{"formula": "In₂NSb", "sg": "R3m, no. 160", "xc": "vdW-DF3-opt2", "density of states within about 0.2 eV of the Fermi level [states/eV per atom]": 0.415}